Task: estimate the r²SCAN result for monoclinic Co4SbAs3 (Pm).
Answer: Co 3d electron count per atom (filled states) 8.0, centre of gravity of the occupied Co 3d states with respect to the Fermi energy -1.96 eV, Sb 5s electron count per atom (filled states) 1.6, centre of gravity of the occupied Sb 5s states with respect to the Fermi energy -10.19 eV, Sb 5p electron count per atom (filled states) 3.3 and centre of gravity of the occupied Sb 5p states with respect to the Fermi energy -4.28 eV